DFT results

harmonic transition-state theory on rev-vdW-DF2 gives the reaction IrCp(CO)2* → IrCp(CO)* + CO* on Ir(211) precovered with 7.7 CO per nm² (1.82 nm² cell) (remark: this method missed its lab check on clean surfaces' barriers; an adsorbate's ring lies on the surface, and has nearly left its metal; an adsorbed state may be short-lived; may be too fast, as any rise to the separated fragments isn't counted) a log10 of the forward rate constant in s⁻¹ at 200 °C of 12.0, a log10 of the forward rate constant in s⁻¹ at 300 °C of 12.1 and a log10 of the forward rate constant in s⁻¹ at 400 °C of 12.2.
harmonic transition-state theory on r2SCAN+rVV10//rev-vdW-DF2 predicts that the reaction CHCHCCH(O)CH2CH2CCH* + O* → CHCHCCH(O)CH2CH2CC* + OH* on Rh(100) (remark: the same calculation in rev-vdW-DF2 missed its lab check on barriers) has a common logarithm of the rate constant of the forward reaction in s⁻¹ per site, at 200 °C and unit coverages of 0.0, a common logarithm of the rate constant of the forward reaction in s⁻¹ per site, at 300 °C and unit coverages of 2.3, a common logarithm of the rate constant of the forward reaction in s⁻¹ per site, at 400 °C and unit coverages of 3.9 and a log10 of the reverse rate constant in s⁻¹ at 300 °C, per site at unit coverages of 1.4.